Calculated properties

When a (100) slab of Mg3H2Cl4 (space group I4/mmm, no. 139) (7.3 Å thick film) is calculated with PBE+D3, the CBM depth below vacuum is 3.1 eV. When a (001) slab of cubic ZrOS (11.4 Å thick film) is calculated with HSE06@PBE, the ionisation energy is 5.4 eV. When the (11-20) surface of MgCdSe2 (space group P3m1) (8.6 Å film) is calculated with PBE+D3, the calculated bandgap is 2.1 eV. When a (100) slab of RuCoGeSi (space group P2_1, no. 4) (13.9 Å thick film) is calculated with r²SCAN (remark: doubtful), the WF is 4.4 eV. We ran vdW-DF-C09 on a (110) slab of zinc-blende BP (space group F-43m, no. 216) (6.4 Å thick film) and found that its ionisation energy is 5.7 eV. When In2Ga6P6SbAs (space group P1, no. 1) is calculated with DFT-LDA, the hole effective mass (harmonic mean over directions) is 0.114 m0. When a (010) slab of Na2Au2PbGe (space group Cm, no. 8) (6.9 Å thick film) is calculated with PET-OMat-S (machine-learned potential), the surface energy γ is 0.4 J/m². When a (11-20) slab of Al2NP (space group P3m1, no. 156) (8.6 Å thick film) is calculated with rSCAN, the CBM depth below vacuum is 3.8 eV. When a two-dimensional (2D) nanosheet of MoSeTe (space group R3m, no. 160) (layer number N = 1) is calculated with DFT-LDA, the calculated smallest valence-to-conduction band gap at the same k-point is 1.294 eV. When In4PAs3 (space group Pmm2, no. 25) is calculated with GGA-PBEsol, the highest phonon frequency at q = 0 for the cell used in the calculation is 300.9 cm⁻¹. When a two-dimensional (2D) nanosheet of AuH4CoO4 (space group P-1, no. 2) (number of layers: 2) is calculated with GGA-PBEsol, the ionisation energy is 3.4 eV. We ran HSE06@PBE on Cs4Br3Cl (space group Im-3m, no. 229) and found that its calculated bandgap is 5.9 eV. We ran GGA-PBE on a Cu atom occupying a Zn lattice site in CsCl-type MnZn (1 of 16 replaced) and found that its energy of substitution is 0.1 eV. We ran DFT-LDA on MgZn2S3 (space group P3m1) (under +1% of biaxial strain in the (0001) plane ({111} on the underlying cubic axes)) and found that its unit cell dimension a is 3.838 angstrom and its c lattice constant is 9.305 angstrom. When PdNiGeSi (space group Pmn2_1, no. 31) is calculated with MACE-MPA-0 (machine-learned potential), the volume per atom is 14 Å³/atom. We ran r²SCAN on a neutral Si vacancy (site 5 of 5) in GeSi5N8 (space group Pm) (28-atom cell) and found that its calculated widest band gap in the vicinity of the Fermi level is 2.895 eV and its calculated E_LUMO − E_HOMO is 0.000 eV.